Computed values

Formula  Space group  System  Theory  Remark  Result  measured
orthorhombic Zn2CdMg2Te5  Imm2  -  r²SCAN  -  lattice parameter a 4.468 Å; cell length b 4.473 Å; lattice parameter c 31.92 Å; crystal density 4.840 g/cm3; ⟨d_NN⟩ 2.732 Å; minimum atomic pair distance r_min 2.671 Å  -
rhombohedral Zr4Nd3LaO14  R-3m  -  GGA-PBEsol  -  V/N 14 Å³ per atom  -
orthorhombic SnSi5Ge10  Imm2  -  LDA  doubtful: it includes the strain energy of another functional's geometry  ΔE_mix vs. Amm2 Sn3Ge5 and Amm2 Si3Ge5 18.20 meV/atom  -
ε-indium monoselenide  -  freestanding sheet, 3 ML  LDA  -  IP 5.5 eV  -
ZrMoN2  P-6m2  -  MACE-MPA-0 (machine-learned potential)  doubtful: it relaxed to a cell whose proportions differ from the given one's by over 8%  ΔE_f -0.9 eV atom⁻¹  -
CdMg2O3  I-4m2  neutral O vacancy (next to 4 Mg), 30-atom cell  GGA-PBE  -  average nearest-neighbor outward relaxation at the defect site 0.113 Å; largest displacement of a host atom 0.114 Å  -
trigonal Ge5C  P3m1  -  LDA  -  density of states N(E) averaged over approximately E_F ± 0.2 eV 0.091 states/eV per atom  -
tetragonal sodium metaaluminate  P41212  -  GGA-PBEsol  -  ΔE_f -2.6 eV atom⁻¹  NaAlO2 (Pna21): formation enthalpy -1133 kJ/mol, or -2.936 eV/atom (298 K)
In2PAs  I-42d  (110) surface, 4.2 Å film  GGA-PBEsol  -  computed E_g (direct) 1.712 eV  -
orthorhombic GeSnO4  Cmmm  -  revTPSS  doubtful: it includes the strain energy of another functional's geometry  ΔE_f -1.7 eV atom⁻¹  -
tetragonal MoWO6  P4mm  N_O (next to 1 W), 1 of 24 replaced  GGA-PBEsol  -  lattice parameter a 5.314 Å; lattice parameter c 3.961 Å; average nearest-neighbor distance at the doped site 1.798 Å; ΔV/V (per-atom volumes) 0.333 %  -
Al3B2P5  Cm  C substituting for P (next to 1 Al and 3 B), 1 in 15  MACE-MPA-0+D3(BJ) (machine-learned potential)  -  ΔE_sub 1.8 eV  -